Task: estimate the PET-MAD-S 1.6 (machine-learned potential) result for bismuth arsenide (Bi7As) [R3m].
Answer: incompressibility 30 GPa

Q: What does LDA give for Ca4PSbO [I4mm]?
A: The incompressibility is 61 GPa.

Task: estimate the LDA result for hafnium titanium nitride (HfTiN2) [P-6m2].
Answer: incompressibility 301 GPa

Q: What does MACE-MPA-0 (machine-learned potential) give for Ti5NiBPb2 [Amm2]?
A: The incompressibility is 113 GPa.

Q: What does MACE-MPA-0+D3(BJ) (machine-learned potential) give for NaLi5Sb2 [P3m1]?
A: The incompressibility is 32 GPa.

Q: What does MACE-MPA-0 (machine-learned potential) give for HfZrO2STe [P21]?
A: The incompressibility is 111 GPa.

Q: What does PBEsol give for In2BiTe3 [P-3m1]?
A: The incompressibility is 43 GPa.

Task: estimate the SevenNet-l3i5+D3(BJ) (machine-learned potential) result for Co4SiGe3 [R3].
Answer: incompressibility 197 GPa

Task: estimate the PET-OMAD-S (machine-learned potential) result for Ta6C5Si [C2/m].
Answer: incompressibility 270 GPa

Q: What does PBE give for intermetallic CuAu7 [Fm-3m]?
A: The incompressibility is 141 GPa.

Q: What does PBE give for Pb5SSe4 [Immm]?
A: The incompressibility is 48 GPa.

Task: estimate the PET-OMat-S+D3(BJ) (machine-learned potential) result for Mo4Te3S5 [Cm].
Answer: incompressibility 57 GPa